We ran HSE06 ΔSCF on r2SCAN geometries on an O atom (neighbours Ga at 1.81 Å (which has 4 O), Zn at 1.90 Å (4 O), In at 2.08 Å (4 O); 2.91 Å from the defect) at interstitial H (charge -1; as H on metal; nearest metals In at 1.8 Å, Ga at 2.7 Å, Zn at 2.9 Å, Ga at 2.9 Å and In at 2.9 Å) in a-InGaZnO₄ cooled at a rate of 3 × 10¹² K/s (remark: not checked against measurements; a learned potential made the glass; usually not the lowest form at this charge; includes a lasting rearrangement of the glass; without the cell's charged background, about 0.2 eV higher per unit of positive charge) and found that its O 1s core-level binding energy shift relative to the O average in the defect-free film is 0.11 eV.